At the DFT (PBEsol) level, Ti substituting for Ta in Ta2V3Mn in R-3m (12.5% Ti) shows a N(E) within ~0.4 eV of E_F of 0.618 states/eV per atom.